Simulation summary

Compound & Symmetry & System & Method & Remark & Result \\
\hline
bare α-MoO3(010) & - & ligand transfer O* + SO2Cl2 → O-SO2Cl* + Cl*, which hands Cl to a top Mo atom (originally bonded to 6 O), 1.29 nm² cell & ωB97M-V//r2SCAN+rVV10 & not checked against measurements; the slab may be too thin & adsorption energy of the unreacted molecule (negative = exothermic) -0.41 eV; energy of reaction, separated reactants to product 0.58 eV \\
a-InGaZnO4 at a low density of 5.53 g/cm³ & - & In atom (neighbours O at 2.05, 2.05, 2.09, 2.13 and 2.46 Å; nearest metal In at 3.28 Å; 4.41 Å from the defect) at interstitial H (charge 0; as H on metal; nearest metals Zn at 1.8 Å, In at 2.2 Å, In at 3.0 Å, Zn at 3.1 Å and Zn at 3.3 Å) & DFT (r2SCAN) & a learned potential made the glass; the structure isn't a minimum in HSE06; this method's Ga and In couplings were 30 to 70% too small in two measured radicals; the isotropic part lacks core polarization; this form is never the stable one in HSE06 & ¹¹⁵In Fermi contact hyperfine coupling -77.5 MHz; principal value of A(¹¹⁵In) with the smallest magnitude -72.6 MHz; ¹¹⁵In A-tensor principal value (middle by absolute value) -79.1 MHz; largest-magnitude principal value of the ¹¹⁵In hyperfine tensor -80.7 MHz \\
α-cristobalite SiO2(101) with OSiMe3 and OH coverages of 2.4 and 2.4 nm⁻² & - & Cl atom (bonded to Hf; accepting an H bond from O; one of 4 alike) of intact adsorbed HfCl4, adsorption density 0.61 nm⁻² & HSE06 ΔSCF on r2SCAN+rVV10 geometries & not checked against measurements; one of several forms of this termination & EB(Cl 2p3/2) − EB(Cl 2p3/2, Cl bonded to Hf in HfCl4 gas) -2.04 eV \\
Si-N cleavage reaction in silicon nitride wet etching by aqueous H2F3⁻ (model cluster Si(NH2)3-NHSiH3) & - & 3 additional explicit water molecules, 1 M etchant, associative mechanism & ωB97M-V/SMD//B3LYP-D4 & this method missed its lab check & relative Gibbs energy of the post-reaction complex (25 °C, separated reactants as zero) -74.4 kJ mol⁻¹ \\
an As dangling bond (backed by two Ga and one Al) near the interface of Al2O3 on As-terminated GaAs(001) & - & 1.0 Å into the GaAs from interface 2, the lower As-terminated (001) face of GaAs against Al2O3, total charge 0, reaction: among the atoms of As• + HF, a step that breaks As-H and Al-F and forms As-H and Al-F & r2SCAN+rVV10 + transition-state theory with a kT/h prefactor & one path at one site in one model; a more direct path may be much lower; an end point may not be fully relaxed; more than one step, with one saddle converged; not checked against measurements & log10 kf (kf in s⁻¹, ZPE-corrected) at 125 °C -12.0; log10 kf (kf in s⁻¹, ZPE-corrected) at 400 °C -1.6; log10 of the ZPE-corrected reverse rate constant in s⁻¹ at 125 °C 2.2; log10 of the ZPE-corrected reverse rate constant in s⁻¹ at 400 °C 6.8 \\
gas-phase reaction Bi(OtBu)3 → Bi(OtBu)2 + OtBu & - & - & ωB97M(2)//PBE0-D3(BJ) & not checked against measurements & bond dissociation enthalpy (BDE) at 298 K 283.8 kJ mol⁻¹ \\
Br–Tc pair (neutral atoms, isolated) & - & most stable electronic state found, E = 0 for the dissociated atoms & scalar-relativistic MP2 & not checked against measurements & interaction energy at a separation of 1 Å 180.0 eV; interaction energy at a separation of 1.1 Å 114.0 eV; interaction energy at a separation of 1.2 Å 71.75 eV; interaction energy at a separation of 1.3 Å 45.06 eV; interaction energy at a separation of 1.4 Å 28.11 eV; interaction energy at a separation of 1.5 Å 17.28 eV \\
W single atom + V_Se(top) in free-standing InSe monolayer & - & - & HSE06+rVV10 on r2SCAN+rVV10 geometries & not checked against measurements; may not be converged; a trap on the path costs more to leave; from below, a trap on the path costs more to leave; the highest hop lies on one face, not in the crossing; assumes that the spin changes freely; leaving the opening costs more & out-of-plane diffusion barrier across the sheet from the top side, from the landing site 1.69 eV; penetration barrier from below, relative to the landing site 0.77 eV \\
gaseous ZnMeF & - & name: fluoro(methyl)zinc & r2SCAN-D4//ωB97X-D3(BJ) & not checked against measurements & adiabatic ionisation potential (AIP) 10.58 eV \\
In-Ga-Zn oxide (amorphous, 3:2:1 metal atomic ratio) & - & O atom (bonded to 2 In and 1 Ga; 2.83 Å from the defect) at an O vacancy holding one H (charge +1; as H on metal; the missing O was bonded to 3 In and 1 Ga; nearest metals In at 1.9 Å, In at 2.2 Å, In at 2.6 Å, Ga at 2.7 Å and In at 3.8 Å) & LAK on r2SCAN geometries & such values missed their lab check; a learned potential made the glass & ¹⁷O NMR quadrupolar coupling parameter C_Q 4.93 MHz \\
polar orthorhombic (Pca21) ZrO2 with Pr on 6.25% of the cation sites and compensating vacancies on 1.56% of the O sites & - & stress-free, one quasi-random Zr30Pr2O63 cell, single domain, axis 1 the long one and 3 along the polarization as counted from fluorite & DFT-LDA & not checked against measurements & elastic stiffness C44 81 GPa; elastic stiffness C55 80 GPa; elastic stiffness C66 111 GPa \\
dissociation of adsorbed SiH2Br into adsorbed SiH2 and Br on Mo(321) & - & - & rev-vdW-DF2 & not checked against measurements & ΔrE for separately adsorbed species -1.41 eV \\
gas-phase dissociation Hf(CF3)(OMe)3⁻ → Hf(CF3)(OMe)2 + OCH3⁻ & - & - & ωB97M-V//ωB97X-D3(BJ) & not checked against measurements; the ion is at best metastable; a dipole-bound anion wouldn't show in this basis & dissociation energy D_0 3.97 eV \\
non-crystalline In2O3 & - & O atom (neighbours In at 2.02 Å (which has 4 O), In at 2.06 Å (6 O), In at 2.10 Å (5 O); 2.45 Å from the defect) at an O vacancy holding one H (charge +1; as H on metal; the missing O was bonded to 4 In; nearest metals In at 2.0 Å, In at 2.5 Å, In at 2.6 Å, In at 3.0 Å and In at 3.7 Å) & r2SCAN ΔSCF & not checked against measurements; a learned potential made the glass; without the cell's charged background, about 0.2 eV higher per unit of positive charge & core-electron binding energy shift ΔCEBE of O 1s from the O mean in the defect-free film 0.34 eV \\
N vacancy in the near-interface region of Si3N4 on polar-face Al0.25Ga0.75N & - & Al0.25Ga0.75N(000-1)/a-Si3N4, N face, interface 2, 2.3 Å into a-Si3N4, site coordinated by 3 Si & hybrid DFT (HSE06) & one site in one model; one charge is only metastable; the glass itself may hold the carrier; the defect moves or rebonds away from this site; not converged with the cell's size; this method missed its lab check & (-2/-3) charge transition level above the VBM of Al0.25Ga0.75N 4.06 eV; trap level (-2/-3) below EC of Al0.25Ga0.75N -0.34 eV; E(-2/-3) − EV, with EV of amorphous Si3N4 3.48 eV; E_CBM(a-Si3N4) − ε(-2/-3) 0.97 eV \\
PH3 adsorbed on the clean W(110) surface & - & coverage 0.88 per nm², reacted: split into PH (on W) and 2 × H (on W), 2 P-H bonds opened & rev-vdW-DF2 & the same calculation in r2SCAN+rVV10 missed its lab check; other products may be lower & E_ads for reactive adsorption from the gas phase (negative if exothermic) -3.88 eV \\
the reaction Ti(N(CH3)2)3(Cp)* → Ti(N(CH3)2)2(Cp)* + N(CH3)2* on Si-terminated C54-TiSi2(111) & - & - & harmonic transition-state theory on optB88-vdW//rev-vdW-DF2 & the same calculation in rev-vdW-DF2 missed its lab check on barriers & 200 °C forward rate constant, log10(k/s⁻¹) 4.9; 300 °C forward rate constant, log10(k/s⁻¹) 6.3; 400 °C forward rate constant, log10(k/s⁻¹) 7.3; common logarithm of the rate constant of the back reaction in s⁻¹ per site, at 300 °C and unit coverages 0.6; reactive sticking coefficient at 300 °C (log10) -2.8 \\
wurtzite Al0.67Sc0.33N with Y on 8.33% of the cation sites & - & stress-free, one quasi-random Al28Sc16Y4N48 cell & r2SCAN+rVV10 & - & static dielectric constant perpendicular to c at fixed strain 10.09; static dielectric constant along c at fixed strain 13.94 \\
clean Rh(111) & - & surface Rh atom (bonded to 9 Rh, and to O of the adsorbate; 0.1 Å above the adsorbate-free surface's top heavy atom) beside the adsorbed product of the step MoO2Cl* → MoO2* + Cl* (earlier: MoO2Cl2 dissociates at its bond to Cl), adsorption density 1.01 nm⁻² & r2SCAN+rVV10 & the product may have lower forms & min. Rh-Rh bond distance 2.67 Å; longest Rh–Rh bond length 2.75 Å; Rh(surface)-O(adsorbate) bond distance 2.09 Å \\
the gas-phase insertion SiH2I2 + SiCl2 → SiH2ISiCl2I & - & - & ωB97M-V//ωB97X-D3(BJ) & - & Eckart tunnelling factor κ at 100 °C for the highest TS 1; Eckart tunnelling factor κ at 200 °C for the highest TS 1; Eckart tunnelling factor κ at 300 °C for the highest TS 1; Eckart tunnelling factor κ at 400 °C for the highest TS 1 \\
SiC & P63mc & B on Si's site at the Si core of the basal 30° Shockley partial, 4H polytype, Burgers vector 1/3⟨1-100⟩, line along ⟨11-20⟩, glide plane (0001), core structure: glide set, with its core atoms paired along the line, one defect per 12.3 Å of line & DFT (r2SCAN) & this method missed its lab check in Si & defect–dislocation interaction energy, attraction counted as positive, Fermi energy 0.44 eV above the valence band edge 2.78 eV; defect–dislocation interaction energy, attraction counted as positive, Fermi energy 2.44 eV above the valence band edge 0.72 eV \\
the gas-phase dissociative ionization e⁻ + NiFCl → NiCl⁺ + F + 2 e⁻ & - & - & r2SCAN-D4//ωB97X-D3(BJ) & not checked against measurements & thermochemical onset at 0 K 13.92 eV \\
acetic acid adsorbed on Ge(100)-(2×1), with one OH and one H on each dimer, and every OH on the same side of the row & - & coverage 0.78 per nm², intact & HSE06-D3//r2SCAN+rVV10 & not checked against measurements & E_slab+ads − E_slab − E_ads,free -0.85 eV \\
In-Ga-Zn oxide (amorphous, 5:1:6 metal atomic ratio) & - & O atom (neighbours Zn at 1.98 Å (which has 4 O), In at 2.03 Å (4 O), In at 2.31 Å (7 O), In at 2.35 Å (6 O)), defect-free, melt-quenched sample 2, broadened by 1 eV, energy scale aligned to the experimental peak of ZnO & r2SCAN with a full core hole & not checked against measurements; a learned potential made the glass & O K-edge XAS peak cross-section (1st of 3 peaks) 0.84 Mb; O K-edge absorption cross section at the 2nd of 3 peaks 0.70 Mb; σ_peak (O K-edge XAS, peak 3 of 3) 0.41 Mb \\
reaction Mo(N(CH3)2)4* → Mo(N(CH3)2)3* + N(CH3)2* on Si-terminated tetragonal MoSi2(112) precovered with 15.7 Si per nm² & - & supercell area of 1.65 nm² & harmonic transition-state theory on optB88-vdW//rev-vdW-DF2 & the same calculation in rev-vdW-DF2 missed its lab check on clean surfaces' barriers; the surface itself rearranges; an adsorbed state may be short-lived; the layer rearranges into a lower form than its reference; the barrier may be too high, as the path starts above the reactants' lowest state; the search may have missed a lower arrangement of the layer; the layer is metastable & common logarithm of the rate constant of the back reaction in s⁻¹ per site, at 300 °C and unit coverages -11.2 \\
hydroxylated m-ZrO2(-111) surface (4.5 bridging OH/nm²) & - & reaction O-H* + HfCl4 → O-HfCl3* + HCl at a full inhibitor layer of ethanol (bound by EtOH + OH* → C2H5O* + H2O; 4.5 per nm²), less one molecule per cell,, surface cell area 1.33 nm² & rev-vdW-DF2//r2SCAN+rVV10 & not checked against measurements & overall reaction energy, separated reactants to separated products -1.46 eV \\
RuF5(a) + Al(a) → RuF4(a) + AlF(a) on RuAl(100) (Al-terminated) & - & - & harmonic transition-state theory on RPBE//rev-vdW-DF2 & the saddle is only one stage's, and another may be higher; DFT didn't follow the whole path & log₁₀(k1/s⁻¹), forward step, per site with θ = 1 for each adsorbed reactant, T = 200 °C 7.5; log₁₀(k1/s⁻¹), forward step, per site with θ = 1 for each adsorbed reactant, T = 300 °C 8.4; log₁₀(k1/s⁻¹), forward step, per site with θ = 1 for each adsorbed reactant, T = 400 °C 9.0; common logarithm of the rate constant of the back reaction in s⁻¹ per site, at 300 °C and unit coverages -7.0 \\
Si2ON2 & Cmc2_1 & Fe_Si defect & DFT (r2SCAN) & this charge state isn't settled & shortest Fe–O bond length, q = +1 1.69 Å; Fe displacement from the ideal lattice site, charge state +1 0.06 Å \\
antipolar Pbca-Hf0.5Zr0.5O2 with 6.25% of the host cations replaced by yttrium and 1.56% of the oxygen sites left vacant to compensate & - & Hf15Zr15Y2O63 SQS supercell, one configuration, matched to the polar phase's (001) plane at +1% biaxial strain, own lowest-energy orientation & DFT (r2SCAN) & not checked against measurements & energy relative to the polar o-phase (Pca2_1) film -11.5 meV per formula unit \\
thermal atomic layer deposition of Ru on Ru(0001) using RuCl4, CH3CH2I and H2, pulsed in that order & - & doses: 10 Pa for 2 s then 100 Pa for 10 s then 100 Pa for 10 s, with 5 s purges & a mean-field microkinetic model on r2SCAN+rVV10//rev-vdW-DF2 (worse than guessing on published processes) & this model missed its lab check; the precursor may be bound too weakly, as this method favours another spin; self-limited growth & net GPC (Ru, 200 °C) 0.20 atoms/nm²; net GPC (Ru, 300 °C) 2.1 atoms/nm² \\
β-Si3N4 & - & Li_Si defect, q = -3, defect density 1×10²⁰ cm⁻³, without phonon-carrier scattering & r2SCAN + T-matrix and Boltzmann transport & this method missed its lab check on dopants that give free carriers; the defect's scattering is probably a little low; this method makes the pure crystal's conductivity far too high & lattice thermal conductivity perpendicular to the c axis at 300 K 83.1 W m⁻¹ K⁻¹; κL ∥ c at 300 K 152 W m⁻¹ K⁻¹ \\
the gas-phase reaction Hf(CH3O)(MeCp)2(CH3) → Hf(HCHO)(MeCp)2 + CH4 & - & - & PBE0-D3(BJ) & not checked against measurements & ΔrH(298 K) 101.1 kJ mol⁻¹; entropy change of the reaction at 298 K and 1 bar 115 J/(mol K) \\